{"compound": "hexagonal TiRuGe", "space_group": "P-6m2", "method": "PBEsol", "directionally averaged resistivity–mean free path product [10⁻¹⁶ Ω m²]": 8.079, "basal-plane resistivity scaling figure of merit (ρ_0λ) [10⁻¹⁶ Ω m²]": 8.965, "ρλ along the c-axis [10⁻¹⁶ Ω m²]": 6.745, "Hill-averaged Poisson ratio": 0.397, "polycrystalline P-wave velocity [km/s]": 5.466, "polycrystalline transverse sound velocity [km/s]": 2.257}
{"compound": "tetragonal BaAg₂Si₂", "space_group": "I4/mmm", "system": "(110) biaxial strain, ε = -2%", "method": "optB88-vdW", "V/N [A^3/atom]": 21.5}
{"compound": "monoclinic MgBeCd₄Se₂Te₄", "space_group": "C2", "system": "+1% [010] uniaxial strain", "method": "r²SCAN", "maximum distance from Cd to its first-shell neighbors [Å]": 2.827, "average transverse strain [%]": -0.381}
{"compound": "tetragonal MgCdGe₂As₄", "space_group": "I-4", "system": "pressurized to 3 GPa", "method": "HSE06", "remark": "without LO-TO splitting", "highest Γ-point phonon frequency [cm-1]": 316}
{"compound": "HfSe2Cl2", "space_group": "P-1", "method": "vdW-DF-cx", "remark": "doubtful: it includes the strain energy of another functional's geometry", "formation energy from the elements [eV atom⁻¹]": -1.38}
{"compound": "monoclinic SOBr₂", "space_group": "P2₁/m", "method": "PBEsol+D3(BJ)", "effective mass of electrons [m0]": 1.92}
{"compound": "monoclinic CsTlIn₂I₄", "space_group": "P2/m", "method": "AM05", "calculated lowest direct band-gap energy E_dir [eV]": 2.185}
{"compound": "orthorhombic ZrV₂C", "space_group": "Cmcm", "method": "PBEsol", "DOS near E_F (about ±0.2 eV) [states/eV per atom]": 0.740, "Hill-averaged shear modulus G_H [GPa]": 114.0, "Young's modulus (Voigt–Reuss–Hill average) [GPa]": 288.9, "Hill-averaged Poisson ratio": 0.267, "polycrystalline P-wave velocity [km/s]": 7.254, "polycrystalline transverse sound velocity [km/s]": 4.090}